Computed values

PBEsol run on RuFe2Ni (P4/mmm), (110) surface, 6.3 Å film finished: mean distance to the closest neighbouring atom = 2.428 angstrom, film thickness measured between the outermost atomic centers = 4.318 angstrom, shortest interatomic distance d_min = 2.361 angstrom
PBE run on trigonal MoTaS2Se2 (P3m1) finished: electronic density of states near the Fermi level (within about 0.4 eV) = 0.351 states/eV per atom
PBE run on tetragonal CuAsN2(110) surface (I-42d), 9.6 Å film (remark: doubtful: it includes the strain energy of another functional's geometry) finished: specific surface energy = 0.62 J m⁻²
PBE+D4 run on gallium nitride (GaN), (110)-cut slab, about 11 Å thick, with In for the outermost Ga finished: calculated E_gap = 0.23 eV
r2SCAN run on cubic NiIn2 (Fm-3m) finished: electronic density of states near the Fermi level (within about 0.4 eV) = 0.450 states/eV per atom
PBE run on Hg2Zn3Te3Se2 (Cm) finished: calculated E_gap = 0.00 eV
PBE+D3(BJ) run on MoReS4 (Cm) finished: formation enthalpy = -0.72 eV/atom
PBE run on CsRb3Ga4S8 (C2) finished: cell volume per atom = 31.2 Å³ per atom
PBE run on trigonal SnGeSi(11-20) surface (P3m1), 8.3 Å film, hydrogen-capped finished: E_vac − E_CBM = 3.37 eV
PBEsol run on monoclinic BeCd4Se2Te3(010) surface (Cm), 4.3 Å film finished: E_vac − E_CBM = 3.47 eV
PBEsol run on monoclinic Ga4SnO8 (C2/m), substitutional Pb on the Ga site (Pb_Ga) (4-fold site), 1 in 8 finished: energy of substitution = 3.95 eV
PBEsol run on cubic Hf2Mn (Fd-3m), neutral Hf vacancy defect (v_Hf) (6-fold site), 24-atom cell, Hf-rich finished: E_form = 3.07 eV
PBE+D3(BJ) run on trigonal Ga4TeSe2S (P3m1), substitutional I on the Te site (I_Te), 1 in 4 (remark: doubtful: the k-mesh, or the interpolation on it, may be too coarse) finished: average distance from the impurity site to the 3 nearest atoms = 2.770 angstrom
WC run on Cd2PCl (R3m) finished: calculated E_gap = 0.00 eV
HSE06@PBE run on cristobalite-like germanium diselenide(110) surface (I-42d), 8.1 Å film finished: ionisation energy = 6.67 eV
PBE run on trigonal HfTi2C3(10-10) surface (P-3m1), 5.5 Å film finished: vacuum work function = 4.18 eV
PBE run on monoclinic HfSSe (Cm) (remark: doubtful) finished: conduction-band effective mass = 0.53 mₑ
rSCAN run on cubic RhSn(001) surface (P2_13), 5.1 Å film finished: vacuum work function = 4.48 eV
PET-OMat-S (machine-learned potential) run on orthorhombic Pd2GeSi (Pmn2_1) finished: lowest Γ-point phonon frequency excluding acoustic modes (imaginary reported as negative) = 82.63 cm^-1
Stillinger-Weber (force field) run on trigonal Cd2Hg2TeSe3 (P3m1) finished: polycrystalline shear modulus in the Voigt-Reuss-Hill approximation = 22.28 GPa, E_VRH = 58.17 GPa, elastic stiffness constant C11 = 81.28 GPa, elastic stiffness constant C12 = 35.98 GPa, elastic stiffness constant C13 = 32.29 GPa, elastic stiffness constant C33 = 84.88 GPa
MACE-MPA-0 (machine-learned potential) run on trigonal Ta2NbC3(10-10) surface (P-3m1), 10.9 Å film finished: specific surface energy = 2.94 J m⁻²
PET-OMat-S (machine-learned potential) run on orthorhombic Al5InGa2N6As2 (Imm2) finished: bulk elastic modulus = 118 GPa
PBE run on hexagonal hafnium nitride (HfN) (P6_3/mmc), substitutional Zr on the Hf site (Zr_Hf), under -3% of biaxial strain in the (0001) plane, 12.5% Zr finished: electronic density of states near the Fermi level (within about 0.4 eV) = 0.282 states/eV per atom
PBEsol run on orthorhombic RhCuF8(100) surface (Imm2), 6.2 Å film (remark: doubtful: it includes the strain energy of another functional's geometry) finished: specific surface energy = 0.92 J m⁻²